First-principles data

When the Ge_Si–V_N pair in beta-Si3N4 (charge 0, spin 1/2, on the N site with 3 Si at a mean 1.73 Å, about Cs symmetry, nucleus: N with 2 Si at 1.72 Å and 1 Ge at 1.95 Å, 3.02 Å from the atom with the most spin) is calculated with DFT-HSE06, the Np↑ − Np↓ in the atom's PAW sphere is 0.024 electrons. We ran DFT-HSE06 on the F_i–F_i pair in low quartz (SiO2) (charge -1, spin 1/2, about C1 symmetry, nucleus: O with 2 Si at 1.63 to 1.75 Å, 2.25 Å from the atom with the most spin) (remark: this charge is never the stable one; HSE06, which gave the structure, may spread the hole too far) and found that its Np↑ − Np↓ in the atom's PAW sphere is 0.305 electrons. We ran DFT-HSE06 on Al on Hf's site next to a vacancy of O in monoclinic HfO2 (space group P21/c) (charge 0, spin 1/2, on the O site with 3 Hf at a mean 2.08 Å, about C1 symmetry, nucleus: O with 3 Hf at 2.06 to 2.10 Å, 2.1 Å from the atom with the most spin) and found that its Np↑ − Np↓ in the atom's PAW sphere is 0.008 electrons. We ran DFT-HSE06 on the N_O–H_i pair in alpha-Al2O3 (charge -1, spin 1/2, about C1 symmetry, nucleus: O with 4 Al at 1.85 to 1.94 Å and 1 H at 2.03 Å, 2.03 Å from the atom with the most spin) (remark: this charge is never the stable one) and found that its Np↑ − Np↓ in the atom's PAW sphere is 0.041 electrons.